Computed values

Q: What does r2SCAN+rVV10 shifted to the HSE06 gap give for Na2CaPbCl6 [R3]?
A: The refractive index at long wavelengths is 1.76, the electronic permittivity is 3.11, the refractive index at 589 nm is 1.80, the birefringence at long wavelengths is 0.016, the birefringence at 589 nm is 0.017 and the Abbe number is 29.

Task: estimate the r²SCAN result for ScTiZnAl [I-4m2].
Answer: nearest neighbours (Sc–Al) 2.88 Å, nearest neighbours (Sc–Zn) 2.88 Å and nearest neighbours (Ti–Zn) 2.88 Å